Simulation summary

DFT (PBEsol) run on In2SeBr6 in I4/m (remark: doubtful) finished: hole eff. mass (directional harmonic avg.) = 0.927 m0
DFT (r2SCAN) run on SnIn2CdO6 in R-3 (remark: doubtful) finished: hole eff. mass (directional harmonic avg.) = 1.681 m0
DFT (LDA) run on Zn3CdMg2S6 in P3m1 (remark: doubtful) finished: hole eff. mass (directional harmonic avg.) = 0.627 m0
DFT (PBEsol) run on PtCa2O4 in Pbam (remark: doubtful) finished: hole eff. mass (directional harmonic avg.) = 1.991 m0
AM05 run on PtBa3O4 in I4/mmm (remark: doubtful) finished: hole eff. mass (directional harmonic avg.) = 2.570 m0
TASK run on TaAu3Se4 in P-43m finished: hole eff. mass (directional harmonic avg.) = 0.472 m0
MGGAC run on Y3CuS6 in P-1 (remark: doubtful) finished: hole eff. mass (directional harmonic avg.) = 0.593 m0
HLE17 run on Rb2TeBr4 in I4/mmm (remark: doubtful) finished: hole eff. mass (directional harmonic avg.) = 9.209 m0
TPSS run on Na8Se3S in Pm-3m finished: hole eff. mass (directional harmonic avg.) = 0.859 m0, energy of mixing ΔE_mix (reference states: Na2Se and Na2S, both in space group Fm-3m) = 3.716 meV per atom
DFT (PBEsol) run on ordered LiMg0.5Zn0.5N in R3m finished: hole eff. mass (directional harmonic avg.) = 0.465 m0, polycrystalline shear modulus in the Voigt-Reuss-Hill approximation = 87.00 GPa, Hill-averaged Young's modulus = 207.5 GPa, C11 = 225.0 GPa, C12 = 50.16 GPa
LAK run on ZnMoO4 in I41/a finished: hole eff. mass (directional harmonic avg.) = 3.084 m0
GAM run on LuAlBr4Cl2 in C2 finished: hole eff. mass (directional harmonic avg.) = 2.008 m0